Task: estimate the r2SCAN+rVV10 result for monoclinic CuAu2GeP2 in Pc.
Answer: E_f -0.05 eV per atom

Task: estimate the r2SCAN+rVV10 result for cubic zinc nickel sulfide ZnNi3S4 in Pm-3n.
Answer: E_f -0.32 eV per atom